Calculated properties

Calculations on hexagonal RbTe [No. 189] (pressurized to 0.5 GPa) with DFT-HSE06 yield a relative change in volume ΔV/V0 of -3.935 %.

With v2-sregTM, we obtain for hexagonal CrPt₃ [No. 194] (at the lattice parameters of CrCo₃) a DOS within ~0.2 eV of EF of 1.111 states/eV per atom.

With DFT-PBEsol, we obtain for Ti5WRu4 [P4/mmm] a bulk modulus of 228 GPa.

With DFT-PBEsol, we obtain for rhombohedral NiPtO₃ [No. 148] a highest spin moment of any atom of 1.385 Bohr magnetons.

Calculations on orthorhombic HfTiPd₂Ni₂Al₂ [No. 31] (biaxial ε∥ = -2%, (001) plane) with DFT-PBEsol yield a computed band gap of 0.00 eV.

With DFT-r2SCAN, we obtain for tetragonal SrPtCuGa₂ [No. 129] (biaxial ε∥ = +1.5%, (001) plane) (remark: doubtful) a DOS within ~0.2 eV of EF of 0.448 states/eV per atom.

Calculations on a free-standing 2D crystal of Mo₂S₂SeTe with DFT-PBEsol (remark: doubtful) yield an electron affinity (EA) of 4.26 eV.

With DFT-PBEsol, we obtain for Ca2BiI [P3m1] (remark: doubtful) an electron effective mass of 0.20 m_0.